DFT results

MgCo3Ru3P4 (space group #187) by DFT (r2SCAN) → volume 12.4 Å³/atom
quadruple perovskite YCu3Co4O12 by r2SCAN+U → volume 8.9 Å³/atom
AuS2Cl2 (space group #2) by r2SCAN+rVV10 → volume 25.2 Å³/atom
Cu6AmO8Cl (space group #225) by r2SCAN+U → volume 12.4 Å³/atom
RbBiPo2 (space group #166) by r2SCAN+rVV10 → volume 40.9 Å³/atom
BaCeV2O8 (space group #164) by DFT (r2SCAN) → volume 17.9 Å³/atom
Y2Rh4ZnGe3 (space group #115) by DFT (r2SCAN) → volume 17.4 Å³/atom
NpSe2I12 (space group R-3m) by r2SCAN+rVV10 → volume 50.3 Å³/atom
ordered Ba0.5Ca0.5ZnGe (space group #164) by DFT (r2SCAN) → volume 24.4 Å³/atom
LaAg5Te4 (space group Immm) by r2SCAN+rVV10 → volume 27.6 Å³/atom
Mn2RuRh (space group #123) by DFT (r2SCAN) → volume 13.6 Å³/atom
LaCo4Ga8 (space group I4/mmm) by DFT (r2SCAN) → volume 14.9 Å³/atom
ordered Ba0.5Sr0.5PdIn (space group #164) by DFT (r2SCAN) → volume 28.6 Å³/atom
CrFeRh (space group #107) by DFT (r2SCAN) → volume 13.4 Å³/atom
Fe2Pd3Ag (space group P4/mmm) by DFT (r2SCAN) → volume 14.5 Å³/atom
K3H2I (space group #164) by r2SCAN+rVV10 → volume 29.2 Å³/atom
Sc3NbO (space group #221) by DFT (r2SCAN) → volume 17.4 Å³/atom
Sr2HgI4 (space group #166) by r2SCAN+rVV10 → volume 45.0 Å³/atom
PbAl2(SeO3)4 (space group #1) by DFT (r2SCAN) → volume 13.4 Å³/atom
Ba4MnSb4 (space group P42/nmc) by r2SCAN+rVV10 → volume 39.6 Å³/atom
ZrNbB4 (space group P6/mmm) by DFT (r2SCAN) → volume 9.7 Å³/atom
Rb2Ce2US6 (space group #12) by r2SCAN+rVV10 → volume 31.5 Å³/atom
Ba2Mg3AuSn4 (space group #115) by DFT (r2SCAN) → volume 28.3 Å³/atom
ScAlV2O6 (space group #1) by r2SCAN+U → volume 10.1 Å³/atom